{"compound": "hydrolytic cleavage of the silicon–nitrogen bond of the SiCN model compound Si(CH3)(NH2)2-NHSiH3 by H3O⁺ in aqueous acid", "system": "associative pathway, 3 additional explicit waters, etchant concentration 1 mol/L", "method": "LC-ωPBE-D3(BJ)/SMD//B3LYP-D4", "remark": "this method missed its lab check; probably overstates the barrier, as another protonated group would leave first; ωB97M-V's Si-N barriers are far below those from measured etch rates", "Gibbs energy barrier at 25 °C (largest rise from the reactants or any minimum reached first, even off the path) [kJ/mol]": 69.3, "log10 of the Eyring rate per bond in s⁻¹ (25 °C, 1 mol/L of etchant)": 0.7}
{"compound": "the aqueous cleavage of the Si-N bond of Si(NH2)3-NHSiF3 (a cluster model of silicon nitride) by water (helped by H3PO4)", "system": "3 further explicit waters, etchant at 1 mol/L, associative path", "method": "PBE0-D3(BJ)/SMD//B3LYP-D4", "remark": "this method missed its lab check; probably overstates the barrier, as another protonated group would leave first; ωB97M-V's Si-N barriers are far below those from measured etch rates", "Gibbs energy barrier at 25 °C (largest rise from the reactants or any minimum reached first, even off the path) [kJ/mol]": 116.5, "log10 of the Eyring rate per bond in s⁻¹ (25 °C, 1 mol/L of etchant)": -7.6}
{"compound": "reaction of HF with In(OH)2(H2O)–AsH2 (model compound for InAs) that cleaves the In–As linkage in aqueous solution", "system": "pathway with the entering group first bound to the metal, at 1 M etchant with 3 more explicit waters", "method": "LC-ωPBE-D3(BJ)/SMD//B3LYP-D4", "remark": "this method missed its lab check; the metal has fewer neighbors than in many solids, so may react far more easily than its film; the metal may hold too few waters; ωB97M-V's barriers on metals are below measured ones", "Gibbs energy barrier at 25 °C (largest rise from the reactants or any minimum reached first, even off the path) [kJ/mol]": 81.4, "log10 of the Eyring rate per bond in s⁻¹ (25 °C, 1 mol/L of etchant)": -1.5}
{"compound": "aqueous etch step in which HF cleaves the Si-O bond of Si(OH)2-O in the ring cluster Si(OH)2O(SiH2O) used to model strained SiO2", "system": "associative pathway, 3 additional explicit waters, etchant concentration 1 mol/L", "method": "PBE0-D3(BJ)/SMD//B3LYP-D4", "remark": "this method missed its lab check", "Gibbs energy barrier at 25 °C (largest rise from the reactants or any minimum reached first) [kJ/mol]": 31.1, "log10 of the Eyring rate per bond in s⁻¹ (25 °C, 1 mol/L of etchant)": 7.3}
{"compound": "the aqueous cleavage of the Si-Ge bond of SiH2(GeH3)-GeH3 (a cluster model of SiGe) by HF with HCl", "system": "3 further explicit waters, etchant at 1 mol/L, its parts already together, direct path with no adduct", "method": "ωB97M-V/C-PCM//B3LYP-D4", "remark": "this method missed its lab check; ωB97M-V's barriers for Ge and SiGe are far above those from measured etch rates", "Gibbs energy barrier at 25 °C (largest rise from the reactants or any minimum reached first) [kJ/mol]": 137.7, "log10 of the Eyring rate per bond in s⁻¹ (25 °C, 1 mol/L of preassociated etchant)": -11.3}
{"compound": "water-induced Si–Cl scission in Si(OH)3-Cl under aqueous conditions", "system": "+3 explicit H2O, pure H2O, direct, no adduct, not the lowest path found", "method": "PBE0-D3(BJ)/SMD//B3LYP-D4", "remark": "this method missed its lab check", "Gibbs energy barrier at 25 °C (largest rise from the reactants or any minimum reached first) [kJ/mol]": 46.2}
{"compound": "the aqueous cleavage of the Si-O bond of Si(OSiH3)F2-OSiH3 (a cluster model of SiO2) by H3PO4", "system": "3 further explicit waters, etchant at 1 mol/L, associative path", "method": "PBE0-D3(BJ)/SMD//B3LYP-D4", "remark": "this method missed its lab check", "Gibbs energy barrier at 25 °C (largest rise from the reactants or any minimum reached first) [kJ/mol]": 60.1, "log10 of the Eyring rate per bond in s⁻¹ (25 °C, 1 mol/L of etchant)": 2.3}
{"compound": "Si–Si bond cleavage by water in the Si cluster model Si(SiH3)(OH)2-SiH3 in the aqueous phase", "system": "associative reaction in pure water with 3 more waters included explicitly, alternative to the lowest route found", "method": "r2SCAN-D4/SMD//B3LYP-D4", "remark": "this method missed its lab check", "Gibbs energy barrier at 25 °C (largest rise from the reactants or any minimum reached first) [kJ/mol]": 83.5}
{"compound": "Ge-H scission by OH⁻ (aq., GeH(SiH3)(OH)-H cluster for SiGe)", "system": "3 additional explicit water molecules, 1 M etchant, associative pathway, not the lowest path found", "method": "ωB97M-V/C-PCM//B3LYP-D4", "remark": "this method missed its lab check; ωB97M-V's barriers for Ge and SiGe are far above those from measured etch rates", "Gibbs energy barrier at 25 °C (largest rise from the reactants or any minimum reached first) [kJ/mol]": 103.8}
{"compound": "reaction of OH⁻(aq) with the low-k SiOCH model cluster Si(CH3)3-OSiH3 that cleaves the Si–O bond", "system": "associative pathway, 3 additional explicit waters, etchant concentration 1 mol/L", "method": "ωB97M-V/C-PCM//B3LYP-D4", "remark": "this method missed its lab check", "Gibbs energy barrier at 25 °C (largest rise from the reactants or any minimum reached first) [kJ/mol]": 69.5, "log10 of the Eyring rate per bond in s⁻¹ (25 °C, 1 mol/L of etchant)": 0.6}
{"compound": "oxidation of the Si–Si bond in the silicon cluster model SiH2F–SiH3 by aqueous peracetic acid", "system": "3 more waters included explicitly, 1 mol dm⁻³ etchant, oxidation proceeds stepwise", "method": "PBE0-D3(BJ)/SMD//B3LYP-D4", "remark": "this method missed its lab check", "Gibbs energy barrier at 25 °C (largest rise from the reactants or any minimum reached first) [kJ/mol]": 61.5, "log10 of the Eyring rate per bond in s⁻¹ (25 °C, 1 mol/L of etchant)": 2.0}
{"compound": "aqueous cleavage of the Si-Si bond of SiH(OH)-SiH2 in the ring SiH(OH)(SiH2)3 (a cluster model of amorphous silicon) by HF", "system": "associative pathway, 3 additional explicit waters, etchant concentration 1 mol/L", "method": "ωB97M-V/C-PCM//B3LYP-D4", "remark": "this method missed its lab check", "Gibbs energy barrier at 25 °C (largest rise from the reactants or any minimum reached first) [kJ/mol]": 61.0, "log10 of the Eyring rate per bond in s⁻¹ (25 °C, 1 mol/L of etchant)": 2.1}